Simulation summary

When P$_2$O$_5$ in Fdd2 is calculated with evGW0 from r2SCAN, the least direct gap by evGW0 is 10.22 eV. When Li2ZnCl4 in Cmmm is calculated with evGW0 from r2SCAN, the least direct gap by evGW0 is 7.61 eV. We ran evGW0 from PBE on BiBO$_3$ in P2$_1$/c and found that its least direct gap by evGW0 is 5.06 eV. We ran evGW0 from r2SCAN on ZnGa$_2$O$_4$ in R3m and found that its least direct gap by evGW0 is 4.76 eV. When Li2BaO2 in I4/mcm is calculated with evGW0 from r2SCAN, the least direct gap by evGW0 is 5.52 eV. When SrTiO$_3$ in R-3c is calculated with evGW0 from r2SCAN, the least direct gap by evGW0 is 4.08 eV. As measured, SrTiO3 (cubic perovskite) has a smallest direct gap of 3.75 eV (298 K, Gamma-Gamma).